tetragonal CeNi2Si2 (100) (space group #139), thickness t = 4.0 Å by HSE06 (remark: doubtful: it includes the strain energy of another functional's geometry) -> E_surf 1.87 J/m2
rhombohedral FrNbF6 (11-20) (space group #148), thickness t = 4.1 Å by TM (remark: doubtful: it includes the strain energy of another functional's geometry) -> E_surf 0.13 J/m2
BaSrMgIn (space group F-43m), (110) surface, 5.8 Å film by r²SCAN+D3(BJ) -> E_surf 0.54 J/m2
hexagonal LaPtAs (11-20) (space group #187), thickness t = 6.5 Å by N12 -> E_surf 1.15 J/m2
rhombohedral Y4Zn3Sn (10-10) (space group #166), thickness t = 7.3 Å by r2SCAN -> E_surf 1.20 J/m2
ZrRhCuSi2 (space group I-4m2), (100) surface, 7.5 Å film by r2SCAN -> E_surf 2.20 J/m2
monoclinic CaMgCu (110) (space group #14), thickness t = 8.3 Å by HSE06 (remark: doubtful: it includes the strain energy of another functional's geometry) -> E_surf 0.84 J/m2
hexagonal HfPtAl (10-10) (space group #189), thickness t = 18.4 Å by MACE-MPA-0 (machine-learned potential) -> E_surf 1.89 J/m2
monoclinic Ag5Cu (010) (space group #8), thickness t = 4.2 Å by PBEsol -> E_surf 1.21 J/m2
monoclinic Au2Ag3 (001) (space group #12), thickness t = 13.6 Å by EAM (force field) -> E_surf 1.13 J/m2
tetragonal Ag7Al (100) (space group #139), thickness t = 10.1 Å by r²SCAN+SOC (remark: doubtful: it includes the strain energy of another functional's geometry) -> E_surf 1.08 J/m2
tetragonal Zr2WGe2 (100) (space group #127), thickness t = 6.8 Å by r²SCAN+SOC -> E_surf 2.38 J/m2
tetragonal Y2Pt2Sn (100) (space group #127), thickness t = 7.6 Å by N12 (remark: doubtful: it includes the strain energy of another functional's geometry) -> E_surf 1.48 J/m2
orthorhombic YZr2Ga (110) (space group #63), thickness t = 4.2 Å by SCAN+rVV10 (remark: doubtful: it includes the strain energy of another functional's geometry) -> E_surf 1.73 J/m2
hexagonal TiPdGe (11-20) (space group #186), thickness t = 8.4 Å by r²SCAN+rVV10 (remark: doubtful: it includes the strain energy of another functional's geometry) -> E_surf 2.05 J/m2
orthorhombic V2Ru2Ga (001) (space group #63), thickness t = 8.3 Å by WC (remark: doubtful: it includes the strain energy of another functional's geometry) -> E_surf 2.56 J/m2
tetragonal TiTa4Mo5 (110) (space group #123), thickness t = 6.8 Å by EAM (force field) -> E_surf 2.07 J/m2
tetragonal YbAu2Si2 (100) (space group #139), thickness t = 6.4 Å by HSE03 (remark: doubtful: it includes the strain energy of another functional's geometry) -> E_surf 1.04 J/m2
Hf3Ni2Si4 (space group C2/m), (010) surface, 7.8 Å film by SevenNet-l3i5 (machine-learned potential) -> E_surf 1.65 J/m2
orthorhombic Ti3B4 (100) (space group #71), thickness t = 4.5 Å by PBEsol -> E_surf 3.79 J/m2
tetragonal SrRhGa (101) (space group #129), thickness t = 15.0 Å by LDA (remark: doubtful: it includes the strain energy of another functional's geometry) -> E_surf 1.21 J/m2
monoclinic Pt5Ni7 (001) (space group #12), thickness t = 16.4 Å by SevenNet-0 (machine-learned potential) -> E_surf 2.16 J/m2
orthorhombic BaHfSe3 (110) (space group #63), thickness t = 10.0 Å by MACE-MPA-0 (machine-learned potential) -> E_surf 0.25 J/m2
hexagonal CeBr3 (0001) (space group #176), thickness t = 12.9 Å by MACE-MPA-0 (machine-learned potential) -> E_surf 0.26 J/m2
orthorhombic CoIn2 (010) (space group #70), thickness t = 9.4 Å by HSE06 (remark: doubtful: it includes the strain energy of another functional's geometry) -> E_surf -0.19 J/m2
tetragonal Mg2Y3Ag (110) (space group #123), thickness t = 7.8 Å by BEEF-vdW (remark: doubtful: it includes the strain energy of another functional's geometry) -> E_surf 1.05 J/m2
FrGaS2 (space group C2/c), (001) surface, 5.4 Å film by HSE06 -> E_surf 0.34 J/m2
monoclinic InAl4As3Sb2 (010) (space group #8), thickness t = 4.2 Å by HSE06 -> E_surf 0.51 J/m2
tetragonal Ti4CoCu3 (100) (space group #107), thickness t = 6.4 Å by r2SCAN -> E_surf 1.90 J/m2
tetragonal Ir3PtAl4 (110) (space group #123), thickness t = 4.1 Å by MS-PBEl (remark: doubtful: it includes the strain energy of another functional's geometry) -> E_surf 2.38 J/m2
trigonal YScPd2Ga2 (11-20) (space group #164), thickness t = 8.8 Å by HSE06 (remark: doubtful: it includes the strain energy of another functional's geometry) -> E_surf 1.57 J/m2
orthorhombic Ni3Cu2Ga (010) (space group #65), thickness t = 10.9 Å by BEEF-vdW (remark: doubtful: it includes the strain energy of another functional's geometry) -> E_surf 1.87 J/m2